Computed values

Q: What does r²SCAN give for Rh substituting for Ga in zinc-blende GaN (F-43m) (1 in 16)?
A: The substitution energy is 4.87 eV.

Q: What does r²SCAN give for a P dopant on a Se site (site 1 of 8) in TlSbSe$_{2}$ (P1, triclinic) (1 in 16)?
A: The substitution energy is 1.72 eV.

Q: What does MS-PBEl give for a F dopant on an O site (next to 2 W) in WTiO$_{4}$ (Pmc2$_{1}$, orthorhombic) (1 in 16) (remark: doubtful: it includes the strain energy of another functional's geometry)?
A: The substitution energy is 1.36 eV.

Q: What does HSE06 give for a Mg dopant on a Ti site (site 2 of 2) in Ti$_{4}$InC$_{2}$P (P$\bar{6}$m2, hexagonal) (1 in 16)?
A: The substitution energy is 2.45 eV.

Task: estimate the r2SCAN+SOC result for a C dopant on a N site in Hf$_{3}$Zr$_{6}$N (Cmc2$_{1}$, orthorhombic) (1 in 4) (remark: doubtful: it includes the strain energy of another functional's geometry).
Answer: substitution energy 2.20 eV

Task: estimate the HSE06 result for Ti substituting for Cr in Hf2CrSi2 (P4/mbm) (1 in 6).
Answer: substitution energy -1.66 eV

Q: What does r²SCAN give for a Si dopant on a Ga site in Sc$_{5}$Ga$_{2}$Te (Fmmm, orthorhombic) (1 in 8)?
A: The substitution energy is -0.43 eV.

Task: estimate the BEEF-vdW result for Sn substituting for Si in MgLaPdSi2 (I-4m2) (1 in 10) (remark: doubtful: it includes the strain energy of another functional's geometry).
Answer: substitution energy 0.52 eV

Task: estimate the HSE06 result for a Ga dopant on a Mg site in MgCdSSe (P4/mmm, tetragonal) (1 in 8) (remark: doubtful: this method may have relaxed the cell to another structure than the given one).
Answer: substitution energy 2.48 eV

Task: estimate the r2SCAN+D3(BJ) result for As substituting for Se (site 3 of 4) in InGa7Se4S4 (Pm) (1 in 8).
Answer: substitution energy 1.65 eV

Task: estimate the r²SCAN result for a S dopant on a Te site (site 3 of 3) in Y$_{8}$Sb$_{3}$Te$_{4}$ (C2/m, monoclinic) (1 in 8).
Answer: substitution energy -1.27 eV

Task: estimate the r2SCAN+SOC result for a Ba dopant on a Sr site (3-fold site) in Sr$_{5}$Pd$_{2}$In (Fmmm, orthorhombic) (1 in 20) (remark: doubtful: it includes the strain energy of another functional's geometry).
Answer: substitution energy 0.10 eV

Q: What does PET-OMat-S (machine-learned potential) give for a Sn dopant on an In site in La$_{2}$InBi$_{5}$ (Cmmm, orthorhombic) (1 in 4)?
A: The substitution energy is -0.08 eV.

Q: What does vdW-DF3-opt2 give for Au substituting for Ag in AgAlO2 (P63/mmc) (1 in 8)?
A: The substitution energy is 0.17 eV.

Task: estimate the MACE-MPA-0 (machine-learned potential) result for a Zn dopant on an Al site (4-fold site) in CaAl$_{2}$SiO$_{6}$ (Cc, monoclinic) (1 in 8).
Answer: substitution energy 5.50 eV

Q: What does HSE06 give for a B dopant on a C site (site 1 of 2) in Ti$_{5}$V$_{2}$C$_{3}$ (R$\bar{3}$m, rhombohedral) (1 in 12) (remark: doubtful: it includes the strain energy of another functional's geometry)?
A: The substitution energy is 1.03 eV.

Task: estimate the HSE06 result for an I dopant on a S site (site 2 of 3) in enargite Cu$_{3}$AsS$_{4}$ (1 in 16) (remark: doubtful: it includes the strain energy of another functional's geometry).
Answer: substitution energy 1.87 eV

Q: What does PET-OMat-S (machine-learned potential) give for Gd substituting for La in LaIrAl3 (I4mm) (1 in 5)?
A: The substitution energy is 0.15 eV.

Q: What does r²SCAN give for a Fe dopant on a Ni site in LaIr$_{3}$Ni$_{2}$ (P6/mmm, hexagonal) (1 in 12)?
A: The substitution energy is 0.27 eV.

Task: estimate the LDA result for a Se dopant on a Te site in Y$_{5}$Ni$_{2}$Te (Fmmm, orthorhombic) (1 in 4) (remark: doubtful: it includes the strain energy of another functional's geometry).
Answer: substitution energy -0.37 eV

Task: estimate the PET-OMat-S (machine-learned potential) result for a Pd dopant on a Ni site in NiAlGe (F$\bar{4}$3m, cubic) (1 in 8).
Answer: substitution energy -0.13 eV

Task: estimate the PET-OMat-S+D3(BJ) (machine-learned potential) result for Ru substituting for Ga in GaS (R-3m) (1 in 14).
Answer: substitution energy 2.74 eV

Task: estimate the HSE06 result for a Si dopant on a Zn site in sanmartinite (ZnWO$_{4}$) (1 in 4).
Answer: substitution energy 0.40 eV

Q: What does PBEsol give for a Ti dopant on a W site in monoclinic MgWO$_{4}$ (1 in 8) (remark: doubtful: two programs disagree under PBEsol)?
A: The substitution energy is 2.48 eV.

Task: estimate the r²SCAN result for an As dopant on a Sn site in Cu$_{10}$Sn$_{3}$ (P6$_{3}$/m, hexagonal) (1 in 6).
Answer: substitution energy 0.44 eV

Q: What does OFR2 give for a Ge dopant on a Pb site (14-fold site) in Li$_{8}$Pb$_{3}$ (C2/m, monoclinic) (1 in 9) (remark: doubtful: it includes the strain energy of another functional's geometry)?
A: The substitution energy is 0.10 eV.

Q: What does WC give for a S dopant on a P site (site 2 of 3) in Al$_{7}$P$_{3}$AsSb$_{3}$ (R3m, rhombohedral) (1 in 9) (remark: doubtful: it includes the strain energy of another functional's geometry)?
A: The substitution energy is 0.18 eV.

Task: estimate the r²SCAN result for a Ti dopant on a Cr site in AlB2-type CrB$_{2}$ (1 in 8).
Answer: substitution energy -2.34 eV

Q: What does r²SCAN give for an Ag dopant on an Y site in scheelite-type YVO$_{4}$ (1 in 4)?
A: The substitution energy is 12.19 eV.

Task: estimate the AM05 result for a Rb dopant on a K site (site 1 of 2) in K$_{2}$ScTlCl$_{6}$ (R3, rhombohedral) (1 in 8) (remark: doubtful: it includes the strain energy of another functional's geometry).
Answer: substitution energy -0.09 eV

Q: What does LDA give for a Ga dopant on a Pt site in Ru$_{3}$Pt$_{2}$ (I4/mmm, tetragonal) (1 in 10) (remark: doubtful: it includes the strain energy of another functional's geometry)?
A: The substitution energy is -0.48 eV.

Task: estimate the PBEsol result for a Li dopant on a Si site in Co$_{2}$FeSi (Fm$\bar{3}$m, cubic) (1 in 8).
Answer: substitution energy 1.13 eV